non-crystalline silicon oxycarbide containing 9 atom % C but no H (simulation cell Si$_{42}$C$_{10}$O$_{64}$), reaction Si-O + NH3 → Si-NH2 + H-O of one molecule with one Si-O bond, single typical site, bond length 1.61 Å, target Si coordination: 4 O, leaving O coordination: 2 Si, bond angle at O: 122°, evaluated for the reaction product | r2SCAN+rVV10 (remark: the glass is a bond-switching model; other bonds change too) | distance between the attacked Si and the leaving O: 2.80 angstrom | distance of the molecule's nitrogen atom from the attacked silicon atom: 1.64 angstrom | N–H distance (N from the molecule, H the transferred atom): 2.70 angstrom | r(leaving O···transferred H): 0.97 angstrom
Si$_{27}$C$_{18}$O$_{45}$H$_{54}$ model of organosilicate glass (SiCOH) with a methyl-to-silicon ratio of 2:3, reaction Si-O + NH3 → Si-NH2 + H-O of one molecule with one Si-O bond, post-reaction configuration for one bond chosen for a low-lying saddle point, originally 1.64 Å long, with target Si attached to 3 O and 1 C and departing O to 2 Si at 130° relative to the bond | r2SCAN+rVV10 (remark: the glass is a bond-switching model) | distance between the attacked Si and the leaving O: 3.32 angstrom | distance of the molecule's nitrogen atom from the attacked silicon atom: 1.73 angstrom | N–H distance (N from the molecule, H the transferred atom): 1.66 angstrom | r(leaving O···transferred H): 1.01 angstrom